| Compound | Space group | experiment | Functional | Remark | Bulk modulus K [GPa] |
|---|---|---|---|---|---|
| SrTe3 | P-421m | - | DFT-r2SCAN | - | 30 |
| Hf2RuRh | P4/mmm | - | vdW-DF3-opt2 | - | 200 |
| Mn2IrSi | F-43m | - | DFT-PBEsol | - | 263 |
| triclinic BaSr3Sb4H4 | P1, #1 | - | PET-OMat-S (machine-learned potential) | - | 30 |
| tetragonal Cs2GeBr4ClI | I4mm, #107 | - | DFT-r2SCAN | - | 11 |
| hexagonal Ti3Ir2NiGa3 | P-62m, #189 | - | DFT-PBEsol | - | 190 |
| tetragonal LaAg5F8 | I-4m2, #119 | - | DFT-PBEsol | - | 73 |
| orthorhombic Hf2ZrCoNi2Al3 | Amm2, #38 | - | DFT-PBEsol | - | 155 |
| cubic zinc sulfide | - | bulk modulus = 77 GPa (zincblende) | DFT (LDA) | - | 85 |
| monoclinic InSeF | C2/m, #12 | - | DFT (LDA) | - | 32 |
| Sc3Zr | P4/mmm | - | DFT-PBEsol | - | 63 |
| orthorhombic ordered ZnTe0.5Se0.5 | Pmc21, #26 | - | DFT-PBEsol | - | 57 |
| monoclinic Ca5LaN4 | C2/m, #12 | - | PET-OMat-S (machine-learned potential) | - | 42 |
| Sr2Pd3 | Cmce | - | MACE-MPA-0 (machine-learned potential) | - | 55 |
| tetragonal Ta2Mo | P4/mmm, #123 | - | DFT-HSE06 | - | 226 |
| monoclinic Y2InGaAl3N7 | Cm, #8 | - | PET-MAD-S 1.6 (machine-learned potential) | - | 157 |
| tetragonal Y2O2BrI | P4mm, #99 | - | MACE-MPA-0+D3(BJ) (machine-learned potential) | doubtful: it relaxed to a cell whose proportions differ from the given one's by over 8% | 56 |
| monoclinic Mn4FeNi5 | C2/m, #12 | - | MEAM (force field) | - | 152 |
| monoclinic BeZnSiGeAs4 | C2, #5 | - | PET-MAD-S 1.6 (machine-learned potential) | - | 70 |
| hexagonal Ni3Pt | P63/mmc, #194 | - | EAM (force field) | - | 203 |
| orthorhombic NiPdAuZn | Pmmm, #47 | - | HISS | doubtful: the cell isn't fully relaxed | 143 |
| monoclinic MgHgZn2SeS3 | Cm, #8 | - | DFT-HSE06 | - | 62 |
| rhombohedral Nb2Co3Zn2 | R-3m, #166 | - | MACE-MPA-0 (machine-learned potential) | - | 154 |
| LaCo2SiN | Cmcm | - | MACE-MPA-0 (machine-learned potential) | - | 131 |
| rhombohedral Ti2RhN | R-3m, #166 | - | MACE-MPA-0 (machine-learned potential) | - | 180 |
| monoclinic ZrPt2S2Se4 | Cm, #8 | - | rVV10 | - | 41 |
| tetragonal ScMo2In4 | I4/mmm, #139 | - | MACE-MPA-0 (machine-learned potential) | - | 113 |
| MgZrAl | P-62m | - | DFT-PBEsol | - | 86 |
| trigonal Sr6Sn2O | P-3m1, #164 | - | DFT-PBEsol | - | 32 |
| Hf2Ta2CN3 | P-3m1 | - | PET-OMat-S (machine-learned potential) | - | 281 |
| Sr3Ti2O6 | I4/mmm | - | SevenNet-0 (machine-learned potential) | - | 109 |
| tetragonal Ca2Pd3Al4Ge | P-4m2, #115 | - | PET-OMat-S (machine-learned potential) | - | 77 |